Compound	Symmetry	Method	Remark	Result
LaSc2O4	Cmcm	r²SCAN	-	CIE 1976 lightness 33; a* coordinate in CIELAB color space 22; CIELAB b* 1; CIE 1976 a,b chroma 23
Sr3Cu2Cd2Sb4	P-3m1	r²SCAN+rVV10	-	m_e* 0.61 m0
monoclinic K3Ce2TiSe6	C2/m	r²SCAN+rVV10 shifted to the HSE06 gap	-	calculated energy difference ΔE (absorption onset minus band gap) 0.11 eV; photon energy at which the direct absorption coefficient reaches 10 μm⁻¹ 4.12 eV; α_direct at λ = 589 nm 0.00 per μm; ideal solar cell efficiency for a 0.5 μm thick absorber with direct absorption only 12.2 %
Ta2Pd5Pt5	C2/m	r²SCAN	-	volume 15 Å³ per atom
YRhIrSi2	I-4m2	r²SCAN	-	Fermi-level DOS projected onto Y 4d orbitals (per eV per Y atom) 0.63; Fermi-level DOS projected onto Rh 4d orbitals (per eV per Rh atom) 0.32; Fermi-level DOS projected onto Ir 5d orbitals (per eV per Ir atom) 0.33; Fermi-level DOS projected onto Si 3p orbitals (per eV per Si atom) 0.21
tetragonal Nb4ZnGa	P4/mcc	r²SCAN	-	450 nm reflectance 55 %; 550 nm reflectance 56 %; 633 nm reflectance 58 %; 650 nm reflectance 58 %
orthorhombic SrLa4Bi5	Immm	r²SCAN+rVV10	-	real permittivity ε′ at 633 nm 6.2; imaginary permittivity ε″ at 633 nm 8.0
Y4FeAl	C2/m	r²SCAN	-	second-order elastic constant C46 4.6 GPa
hexagonal Hf4InGeC2	P-6m2	r²SCAN	-	number of 5d electrons per hafnium atom in filled states 2.9; number of 5s electrons per indium atom in filled states 1.1; DOS-weighted average of E − E_F over occupied In 5s states -5.54 eV; number of 5p electrons per indium atom in filled states 2.2; DOS-weighted average of E − E_F over occupied In 5p states -2.68 eV; number of 4s electrons per germanium atom in filled states 1.4
monoclinic ThCF	C2/m	r²SCAN	metallic, and in good metals electrons carry most of the heat	bulk/shear modulus ratio 2.07; longitudinal speed of sound 4.50 km/s; shear-wave speed c_s 2.44 km/s; average sound speed v_avg 2.72 km/s; T_Debye 324 K; minimum lattice thermal conductivity 0.83 W/(m·K)
monoclinic C12H20MnN6O8S2	C2/m	r²SCAN+rVV10 shifted to the HSE06 gap	-	refractive index extrapolated to infinite wavelength 1.75; high-frequency dielectric constant 3.06; real part of the complex refractive index at 589 nm 1.81; Δn (long-wavelength limit) 0.556; optical birefringence at 589 nm 0.643; photon energy at which the direct absorption coefficient reaches 1 μm⁻¹ 2.88 eV
cubic MnPd3	Fm-3m	r²SCAN	-	plasma frequency ω_p 2.76 eV; RMS Fermi velocity 3.98 ×10⁵ m/s; ρ·λ 29.9 ×10⁻¹⁶ Ω m²
orthorhombic ZrTiTe3	Cmc21	r²SCAN+rVV10	-	formation energy per atom -0.9 eV atom⁻¹
orthorhombic Ba2Ag3Ga	Imm2	r²SCAN	-	product of resistivity and electron mean free path along the least favourable axis 38.1 ×10⁻¹⁶ Ω m²; transport spin polarization P_t -22 %
triclinic TiV7O12	P1	r²SCAN+U	-	second-order elastic constant C45 1.4 GPa; second-order elastic constant C46 0.2 GPa; second-order elastic constant C56 -9.3 GPa
trigonal AgAuNb2Se4	P-3m1	HSE	-	calculated band gap with SOC 0.00 eV
Yb4MgPd	F-43m	r²SCAN	-	N(E_F) with SOC 2.75 per eV per atom
LaNbO4	Cmc21	r²SCAN	-	Bader partial charge averaged over La sites 2.23 e; Bader partial charge averaged over Nb sites 2.86 e; Bader partial charge averaged over O sites -1.27 e
tetragonal CrSnGeO6	P42nm	r²SCAN+U	-	number of 3d electrons per chromium atom in filled states 3.9; occupied Cr 3d band center relative to the valence band maximum -3.17 eV; number of 5s electrons per tin atom in filled states 0.6; occupied Sn 5s band center relative to the valence band maximum -7.05 eV; number of 5p electrons per tin atom in filled states 0.9; occupied Sn 5p band center relative to the valence band maximum -4.63 eV
Na2AgNbSe4	I-42m	r²SCAN	-	calculated direct gap E_g^dir 1.20 eV
trigonal BaSrPd2Zn2	P-3m1	r²SCAN	-	volume 25 Å³ per atom
monoclinic Sr2InRhO6	P21/c	r²SCAN shifted to the HSE06 gap	-	calculated energy difference ΔE (absorption onset minus band gap) 0.06 eV; photon energy at which the direct absorption coefficient reaches 10 μm⁻¹ 1.61 eV; α_direct at λ = 589 nm 18 per μm; ideal solar cell efficiency for a 0.5 μm thick absorber with direct absorption only 30.3 %
SrMg2AuSi	I4mm	r²SCAN	-	mean imaginary dielectric constant ε₂ due to interband transitions at wavelengths of 800 to 2500 nm 11
triclinic C20H16Cl2N4O8Pt	P-1	r²SCAN + SOC	-	spin-orbit-induced spin splitting in the valence band 0.00 meV; linear-in-k valence-band spin-splitting parameter 0.00 eV Å; conduction-band spin splitting 0.00 meV; spin-splitting parameter α of the conduction band 0.00 eV Å
KTmGeCl6	P312	r²SCAN+rVV10 shifted to the HSE06 gap	-	refractive index extrapolated to infinite wavelength 1.81; high-frequency dielectric constant 3.29; real part of the complex refractive index at 589 nm 1.86; Δn (long-wavelength limit) 0.048; optical birefringence at 589 nm 0.056; V_d 25
Sc2IrPd	P4/mmm	r²SCAN	-	450 nm reflectance 33 %; 550 nm reflectance 47 %; 633 nm reflectance 52 %; 650 nm reflectance 54 %
hexagonal SrZnOS	P63mc	r²SCAN	-	electron density-of-states effective mass 0.29 m0; effective density of states at the conduction band edge at 300 K 3.9e+18 per cm³; splitting between the lowest and second-lowest conduction bands 0.36 eV; effective mass of a hole (m*_h) 1.5 m0; density of states effective mass of holes 2.4 m0; effective valence band density of states (300 K) 9.1e+19 per cm³
monoclinic LaMgPt	P21/m	r²SCAN	-	average Bader volume per La atom 23.3 Å3; average Bader volume per Mg atom 7.7 Å3; average Bader volume per Pt atom 39.2 Å3
orthorhombic SrLaPd2Ge4	Amm2	r²SCAN	-	spectral width of the indefinite-permittivity range 0.00 eV; mean imaginary dielectric constant ε₂ due to interband transitions at wavelengths of 800 to 2500 nm 25
orthorhombic SrMnF4	Cmc21	r²SCAN+U	-	E_hull 39 meV per atom; calculated density 4.12 g/cm^3
cubic TiTaNbIr	F-43m	r²SCAN	-	formation energy per atom -0.5 eV atom⁻¹
BaW2O6	C2/m	r²SCAN+U	-	formation energy per atom -2.5 eV atom⁻¹